First-principles data

## cubic IrNiV₆ (Pm3̄), Cu_Ir, 1 out of 4
r2SCAN+rVV10 results
density of states within about 0.4 eV of the Fermi level: 1.052 states/eV per atom

## Hf3Co3Ga (Cmcm), neutral Hf-on-Ga antisite, 42-atom cell
DFT (PBEsol) results
density of states within about 0.4 eV of the Fermi level: 0.831 states/eV per atom